| Formula | Symmetry | System | Theory | Remark | Computed band gap [eV] |
|---|---|---|---|---|---|
| MnSb2F12 | - | 2D form | r2SCAN | - | 2.87 |
| K2PbSnO3 | C2, monoclinic | ε_biax = +2% in the (001) plane, all other strains zero | HSE06@PBE | doubtful: the step to a band edge, which was taken from another method's bands, may not hold here | 1.98 |
| WMoN2 | P-6m2, hexagonal | 12% unlike-species pairs, P-6m2 ordering | PBEsol | - | 0.00 |
| CaIn2 | P63/mmc, hexagonal | - | revTPSS | - | 0.00 |